Compound; Space group; System; Theory; Remark; net magnetic moment μ [μB per atom]
BeCo; Pm-3m; -; rev-vdW-DF2; -; 0.17
Ni2Cl3Br; C2/m; -; r²SCAN+rVV10; -; 0.67
copper iron selenide (11-20); P3m1; 5.9 Å thick layer; PBE; -; 0.60
SbVTeSe3; -; sheet; PBE; -; 0.17
GdO; F-43m; -; r2SCAN; not the ground state; 3.96
rock-salt nickel oxide (110); -; 4.5 Å thick layer; optB86b-vdW; "not the ground state; doubtful"; 0.06
Cu4MnCdSn2S8; Amm2; -; PBE; -; 0.31
CoNiCu2 (110); Pmmm; 4.1 Å thick layer; PBEsol; -; 0.59
Sr2RuPbO6; C2/m; -; r2SCAN; -; 0.20
Fe2CoNi (010); Cm; 7.5 Å thick layer; PBE; -; 1.96
hexagonal Mn3Ga; P63/mmc; (0001) surface, 6.3 Å film; PBEsol; "not the ground state; doubtful: the cells may be in different spin or electronic states, so their differences needn't come from the stated change"; 0.81
CsCrS2 (11-20); R-3m; 7.3 Å thick layer; LDA; -; 0.75